Simulation summary

Q: What does PBEsol give for K2GaScO4 (P2/m)?
A: The me* is 0.37 m0.

Q: What does TASK give for BeCd3Se2Te2 (Cmm2)?
A: The me* is 0.18 m0.

Task: estimate the r²SCAN result for rhombohedral Ca₄Se₅Zn (R3̄m).
Answer: me* 0.54 m0

Task: estimate the r²SCAN result for Sc4GaAl3N8 (R3m).
Answer: me* 0.41 m0

Q: What does LDA give for ZnTiN2 (I-42d)?
A: The me* is 0.69 m0.

Q: What does r²SCAN give for trigonal NaRhS₂ (P3̄m1)?
A: The me* is 0.40 m0.

Task: estimate the PBEsol+D3(BJ)-ATM result for orthorhombic BaCaSr₂Te₄ (Cmmm) (remark: doubtful).
Answer: me* 0.33 m0

Q: What does r²SCAN give for NaAgCl6 (R-3)?
A: The me* is 2.52 m0.

Task: estimate the PBEsol result for orthorhombic AlCd₂O₂P (Cmc2₁).
Answer: me* 0.13 m0

Q: What does GAM give for trigonal S₃Se₃Sn₄Zn₂ (P3m1)?
A: The me* is 0.38 m0.

Task: estimate the HSE06 result for tetragonal GaIn₄Sb₅ (I4̄).
Answer: me* 0.02 m0

Q: What does EV93 give for Mg4SSe2Te (P-4m2)?
A: The me* is 0.25 m0.

Task: estimate the vdW-DF2 result for rhombohedral Ca₂HgS₄Zn (R3m).
Answer: me* 0.19 m0

Q: What does r²SCAN give for rhombohedral BiCl₆InRb₂ (R3)?
A: The me* is 0.91 m0.

Task: estimate the PBEsol+D3(BJ) result for cubic BaCaO₆RaSe (F4̄3m).
Answer: me* 0.49 m0

Q: What does PBEsol give for monoclinic MgO₄S₄Zn₇ (Cm)?
A: The me* is 0.17 m0.